alpha-alumina, Au incorporated on the Al sublattice (Au_Al), charge -1, spin 1/2, about C1 symmetry, nucleus: Al with 6 O at 1.84 to 2.01 Å, 2.86 Å from the atom with the most spin | HSE06 (remark: the isotropic part lacks core polarization) | isotropic ²⁷Al hyperfine coupling a: -6.00 MHz | axial ²⁷Al hyperfine coupling b (A∥ = a + 2b): 0.50 MHz
w-aluminum nitride, Ru incorporated on the Al sublattice (Ru_Al), charge -2, spin 3/2, about C3v symmetry, nucleus: Al with 4 N at 1.82 to 1.93 Å, 2.91 Å from the atom with the most spin, mean of 3 alike | r2SCAN on HSE06 geometries (remark: the isotropic part lacks core polarization) | isotropic ²⁷Al hyperfine coupling a: 3.05 MHz | axial ²⁷Al hyperfine coupling b (A∥ = a + 2b): 0.63 MHz